Calculated properties

compound, symmetry, system, functional, remark, result
HfSiO4, I41/amd, "yttrium–vacancy defect pair (Y_{Hf}–V_{O}), defect charge of +1", r2SCAN, such values missed their lab check, initial-state O 1s core-level binding energy shift relative to the pristine crystal for an atom 4.9 Å from the defect center 0.53 eV; initial-state O 1s core-level binding energy shift relative to the pristine crystal for an atom 5.2 Å from the defect center 1.41 eV; initial-state Si 2p core-level binding energy shift relative to the pristine crystal for an atom 6.3 Å from the defect center 0.60 eV
Ni3Si, Pm-3m, "Hf impurity, chemical potentials bounded by the elemental phases or spontaneous vacancy formation, competing compounds not considered", optB86b-vdW on r2SCAN geometries, the same calculation in r2SCAN missed its lab check; this route is in doubt, "activation energy for Ni-vacancy-mediated diffusion at equilibrium under Ni-rich conditions, referenced to the most stable site 4.26 eV; equilibrium activation energy Q for diffusion via Ni vacancies in the Si-rich limit, measured from its lowest-energy site 1.57 eV"
Si–Ge bond oxidation in Si(OH)3-Ge(GeH3)3 (SiGe model cluster) by aqueous HO2⁻, -, "stepwise oxidative pathway, 1 M etchant, 3 added explicit waters", ωB97M-V/C-PCM//B3LYP-D4, this method missed its lab check; a structure keeps a stray imaginary mode, free energy of the pre-reaction complex with respect to the isolated reactants at 25 °C -23.8 kJ/mol
oxidation of the Ge–Si bond in SiGe (modeled by the cluster GeH(SiH3)2-SiH3) by H2O2 combined with HCl in aqueous solution, -, "concerted oxidation pathway, 3 extra explicit waters, 1 mol L⁻¹ pre-associated etchant", ωB97M-V/SMD//B3LYP-D4, this method missed its lab check; ωB97M-V's barriers for Ge and SiGe are far above those from measured etch rates, "ΔG‡(25 °C, largest rise from reactants or any earlier minimum) 139.3 kJ/mol; common logarithm of the transition-state theory (TST) rate per bond per second with 1 molar pre-associated etchant at 25 °C -11.6"
amorphous Ga-Zn mixed oxide with a molar Ga-to-Zn ratio of 2:1, -, "Ga atom (bonded to 4 O; 2.23 Å from the defect) at interstitial H (charge +1; as a hydroxyl; nearest metals Ga at 2.2 Å, Ga at 2.4 Å, Ga at 2.6 Å, Ga at 3.1 Å and Zn at 3.3 Å)", r2SCAN, "not checked against measurements; a learned potential made the glass; without the cell's charged background, about 0.2 eV higher per unit of positive charge; with the core hole its sign may differ", "initial-state Ga 1s core-level binding energy shift relative to the Ga average in the defect-free film 0.04 eV; Ga 1s binding energy shift in the initial-state approximation, relative to the same atom without the defect 0.24 eV"
amorphous phase of In-Ga-Zn-O with 2:3:1 cation stoichiometry, -, "Ga atom (bonded to 5 O; 3.47 Å from the defect) at interstitial H (charge +1; as a hydroxyl; nearest metals Ga at 2.6 Å, Ga at 2.6 Å, In at 2.7 Å, Zn at 2.8 Å and Ga at 2.8 Å)", HSE06 on r2SCAN geometries, such values missed their lab check; a learned potential made the glass; includes a lasting rearrangement of the glass, gallium-71 quadrupolar coupling C_Q -15.4 MHz
beta-Ga2O3, C2/m, "C on O's site next to Fe on Ga's site, charge +3, spin 2, on the Ga site with 6 O at a mean 2.00 Å and the O site with 3 Ga at a mean 1.87 Å, about Cs symmetry, nucleus: O with 3 Ga at 1.87 to 2.09 Å and 1 Fe at 2.15 Å, 2.15 Å from the atom with the most spin", HSE06, -, p-projected spin magnetization within the atom's PAW sphere 0.045 electrons
Al3Ni2, P-3m1, "tantalum substitutional on aluminum, most favorable crystallographically distinct site, rich conditions limited only by the pure elements or spontaneous vacancies, no other intermetallics or compounds included", optB86b-vdW on r2SCAN geometries, not checked against measurements, "solution energy of Ta under Ni-rich conditions, relative to bulk Ta 0.58 eV; solution energy of Ta under Al-rich conditions, relative to bulk Ta 1.61 eV"
a single Ag adatom on Cu(111) under 3% of biaxial compression, -, -, RPBE, the same calculation in r2SCAN+rVV10 missed its lab check on metal adatoms, "adatom adsorption energy, E_ads = E(slab+atom) − E(slab) − E(atom) -1.773 eV"
monoclinic ZrO2, P21/c, "carbon–calcium defect pair (C_{O}–Ca_{Zr}), charge +4, at a 3-fold site of O, C1 symmetry, local vibrational mode: the 4th highest of 4", r2SCAN, may lie within the host's longitudinal optical band, mode kinetic energy fraction on the defect C 0.68; fraction of the mode's kinetic energy on an O atom 1.29 Å from the defect's C (larger fraction of 2 such atoms) 0.11; fraction of the mode's kinetic energy on an O atom 1.29 Å from the defect's C (smaller fraction of 2 such atoms) 0.08; fractional contribution to the kinetic energy of the mode from one oxygen atom located 1.27 Å from the defect carbon 0.07
AlTiN2, I41/amd, "interstitial carbon atom, another low-energy site, C kicks out an N and takes its site, C next to 3 Al and 3 Ti, host N displaced off lattice sites, 0.04 Å from the nearest ideal N site", r2SCAN, -, "C LVM energy (lowest of 3 modes, fixed host) 80 meV; C vibrational energy ħω (middle of three modes, frozen host lattice) 84 meV; vibrational quantum hν of C in a rigid host (stiffest of three modes) 89 meV"
bare Ni(111) surface, -, "ordered monolayer of the sulfonic acid C12H26O3S (R-SO3H → RSO3* + ½ H2, R = dodecyl), coverage 3.21 molecules nm⁻², 1 per surface cell", optB88-vdW on rev-vdW-DF2 geometries, not checked against measurements; uncertain by about 0.2 μB, adsorption-induced change in the spin magnetic moment of the ferromagnetic slab 0.1 μB per molecule
substitutional Re on the Cu site in amorphous Cu50Ta50, -, unweighted average over sites, PBEsol on r2SCAN geometries, not checked against measurements; a learned potential made the glass; only 2 sites gave a value; sites were chosen for an easy hop of the host's atom, "vacancy binding energy, Eb, with a neighbouring Cu vacancy (positive if attractive) 0.04 eV; activation barrier for a jump into an adjacent vacant Cu site 0.74 eV"
CH3CH(CH3)OH* → CH3CH(CH3)O* + H* on Ru(0001) precovered with 1.3 dmpd nm⁻², -, "1.59 nm² cell, dmpd: 2,4-dimethylpentadienyl", harmonic transition-state theory on optB88-vdW//rev-vdW-DF2, "the same calculation in rev-vdW-DF2 missed its lab check on clean surfaces' barriers; may be too fast, as any rise to the separated fragments isn't counted", log10 of the forward rate coefficient in s⁻¹ at 200 °C 8.1; log10 of the forward rate coefficient in s⁻¹ at 300 °C 9.0; log10 of the forward rate coefficient in s⁻¹ at 400 °C 9.5
RuSi, Pm-3m, "under uniaxial strain perpendicular to (111), in-plane lattice parameters fixed", r2SCAN, past the first instability in r2SCAN, volumetric strain at a tensile strain of 63% 63.0 %; volumetric strain at a tensile strain of 66% 66.0 %; volumetric strain at a tensile strain of 69% 69.0 %; volumetric strain at a tensile strain of 72% 72.0 %
W diffusion along the Σ9 (221)[1-10] STGB in bcc Mo, -, -, RPBE, the same calculation in r2SCAN missed its lab check, E_seg relative to the most stable bulk Mo site (negative = bound) 0.01 eV
P_Si–H complex near the interface of HfO2/SiO2 on Si0.75Ge0.25(001) strained to Si, -, "distance into Si0.75Ge0.25 from interface 1: 7.3 Å (upper (001) face of Si0.75Ge0.25, SiO2 overlayer)", HISS, one site in one model; the passivant doesn't stay bonded at the defect; its depth differs with its charge; not checked against measurements, "hydrogen binding energy referenced to the isolated atom (Fermi energy at the center of the Si0.75Ge0.25 bandgap, positive if favorable) 0.97 eV; BE w.r.t. free H atom (positive = bound, EF at Si0.75Ge0.25 CB edge) 1.56 eV"
N-on-Si substitutional center near the interface of SiO2 with the polar basal planes of 4H-SiC, -, "0.6 Å into the 4H-SiC from interface 2, the C face, (000-1), of 4H-SiC against SiO2, at a site bonded to 4 C, Fermi level at the VBM of 4H-SiC, against N2 molecules and Si", HSE06, one site in one model; includes a wider rearrangement of the stack; not checked against measurements, E_f (q = +3) 2.86 eV; E_f (q = +1) 0.73 eV; E_f (q = 0) 2.59 eV; E_f (q = -1) 5.14 eV; E_f (q = -2) 9.49 eV; E_f (q = -3) 13.53 eV
aqueous [Fe(C2H8N2)(OH)(H2O)3]⁺, -, "distorted octahedral, quintet, ligand bound by 2 amine N; ligand, in any protonation state: ethylenediamine", ωB97M-V/SMD//B3LYP-D4 with no outer waters, -, IAO partial charge of Fe 1.37 e; intrinsic atomic orbital charge on the ethylenediamine ligand 0.21 e; mean net charge per inner-sphere water molecule in the intrinsic atomic orbital basis 0.07 e; OH ligand charge (IAO) -0.78 e; IAO charge on the most positive H 0.426 e; spin population at the Fe center 3.75
rutile TiO2, P42/mnm, "vacancy of Ti, net spin 1 μB at charge -3 and 0 μB at charge -4", HISS, one charge is never the lowest (negative U); depends on the cell's size; from an extrapolated curve; such values missed their lab check, energy released on relaxing charge state -3 from the equilibrium geometry of charge state -4 to its own 1.69 eV; Huang–Rhys S of the final charge state -3 after a vertical transition at the geometry of charge state -4 40
Si–Ge bond oxidation in Si(OH)3-GeH3 (SiGe model cluster) by aqueous ClO⁻, -, "extra explicit H2O: 3, etchant: 1 mol/L, mechanism: one-step oxidation", PBE0-D3(BJ)/SMD//B3LYP-D4, this method missed its lab check, "free energy of the pre-reaction complex with respect to the isolated reactants at 25 °C 6.9 kJ/mol; Gibbs energy of the transition state relative to the separated reactants (Si-O forms, Ge-O forms, Si-Ge breaks and O-Cl breaks, 25 °C) 42.0 kJ/mol; product-complex free energy at 25 °C, referenced to the free reactants -426.4 kJ/mol"
Ir(hfac)(CO)2 adsorbed on Ir(111) precovered with 11.2 Al per nm², -, "1.61 nm² cell, hfac: hexafluoroacetylacetonate", rev-vdW-DF2, this method missed its lab check on clean surfaces; the surface itself rearranges; it may split as it lands; the search may have missed a lower arrangement of the layer, E_ads (negative if bound) -5.73 eV
"aqueous conversion of [MnI(H2O)5]⁺ (octahedral, sextet) to [MnI(H2O)4]⁺ (trigonal bipyramidal, sextet)", -, equation balanced using liquid H2O, ωB97M-V/SMD//B3LYP-D4 with no outer waters, not checked against measurements, "standard Gibbs energy change (ΔG°, 25 °C) 13.2 kJ/mol"
wurtzite ZnO, P63mc, "silver–vacancy defect pair (Ag_{Zn}–V_{O}), charge +2, spin 1/2, about Cs symmetry, nucleus: O with 3 Zn at 1.98 to 2.01 Å and 1 Ag at 2.13 Å, 2.13 Å from the atom with the most spin", r2SCAN on HSE06 geometries, -, CQ(¹⁷O) -4.10 MHz; Voronoi spin population of the atom 0.229 electrons
"Si-doped GaP (F-43m, 6.25% of P sites substituted, 1.5×10²¹ cm⁻³)", -, "periodic neutral impurities, r2SCAN lattice of the undoped host, spin-orbit coupling neglected", HSE06 on r2SCAN geometries, not checked against measurements, energy of the L valley above the CBM (undoped) 0.238 eV; L-valley energy relative to the conduction band edge (doped minus undoped) 0.033 eV; Γ-valley energy relative to the conduction band minimum in the undoped host 0.505 eV; doping-induced shift of the Γ valley relative to the conduction band edge 0.136 eV
reaction Ni(Me-amd)* → Ni* + Me-amd* on Ni/Si-terminated NiSi(010) (axes b < a < c), -, "Me-amd: N,N'-dimethylacetamidinate", optB88-vdW//rev-vdW-DF2, this method puts whole depositions too far uphill, reaction energy with each species adsorbed separately -0.26 eV
dimerized Si(100) (2×1) carrying 1.7 Cl atoms/nm² on former H sites of an adlayer of one H per dimer atom, -, "recoil ejection of SiCl from the surface, SiCl group with 3 Si–Si bonds to the solid and its Si at 1.95 Å below the outermost atom, launched as a whole with 10.16 eV along the outward normal, 1.18 nm² surface cell, T = 0 K, single trajectory", r2SCAN molecular dynamics, -, maximum substrate atom displacement at the moment of SiCl escape 1.31 Å
O vacancy close to the GaN(0001)/Al2O3 interface, -, "4.8 Å into amorphous Al2O3 from interface 1 (Ga face, (0001), of GaN)", TASK, one site in one model; one charge is only metastable; includes a wider rearrangement of the stack; the defect moves or rebonds away from this site; a lower structure may be missing; the same calculation in HSE06 missed its lab check, thermodynamic charge transition level ε(+2/+1) referenced to the GaN valence band maximum 3.74 eV
bare (001) surface of monoclinic HfO2, -, "Cl atom (bonded to Zr, and to Hf of the surface; one of 2 alike) of intact adsorbed ZrCl4, coverage 0.95 × 10¹⁴ cm⁻²", PBEsol ΔSCF on r2SCAN+rVV10 geometries, "its lab check passed, but had no case like this; the surface is metastable, as it has a lower form; partly dissociated, with a bond stretched by over 18%; a bond of the surface opens", "Cl 2p3/2 binding energy (referenced to the vacuum level of the adsorbate-free surface, calibrated to one measured line) 204.18 eV"
"NF3-adsorbed hydroxylated bixbyite In2O3 (111) surface, 3.4 bridging OH groups/nm²", -, "molecular adsorption, coverage 0.56 nm⁻²", HSE06-D3//r2SCAN+rVV10, "not checked against measurements; at best metastable, as a reacted form is lower in r2SCAN+rVV10", adsorption energy E_ads (negative = exothermic) -0.27 eV
a shorted capacitor of polar (Pca21) Hf0.5Zr0.5O2 (001) between Mo(110) electrodes, -, "8 cation planes thick, ordered alloy, bcc Mo strained to fit the film, abrupt single-domain model, polarization counted from cubic fluorite, with Pt in place of the metal of the electrode's first plane at its top interface", r2SCAN+rVV10, "not checked against measurements; an electrode reconstructed; such voltages were far off in lab checks, mostly with the wrong sign", "built-in voltage Vbi (top minus bottom electron barrier, D = 0) 0.98 V"
AlN(0001) slab with three F adatoms per four first-layer Al atoms, -, "C atom (bonded to H and 2 C; C-C 1.39 Å) of intact adsorbed aniline, coverage 1.00 × 10¹⁴ cm⁻²", PBEsol ΔSCF on r2SCAN+rVV10 geometries, "its lab check passed, but had no case like this; the slab has an unscreened polarization field; the slab's own field lowers the top's lines by roughly 0.55 eV against the substrate's; a bond of the surface opens", "C 1s binding energy (referenced to the vacuum level of the adsorbate-free surface, calibrated to one measured line) 290.85 eV"